Computed values

Q: What does LAK + Landauer transport give for the Cl-decorated Σ5 (210)[001] symmetric tilt grain boundary in bcc W (substituting for W, 1.11 solute atoms per nm²) (remark: the same calculation in r2SCAN missed its lab check on pure metals' clean boundaries; may not be converged)?
A: The specific resistance added to the clean boundary's is 0.050 fΩ m², the specific resistance is 1.65 fΩ m², the mean electron reflection probability is 55.2 % and the Landauer conductance per area is 0.3350 ×10¹⁵ S/m².